{"compound": "ZrSiC2", "space_group": "P63mc", "system": "-3% biaxial strain in the (0001) plane", "method": "GW (G₀W₀@PBE)", "theoretical lowest direct band-gap energy E_dir [eV]": 1.076}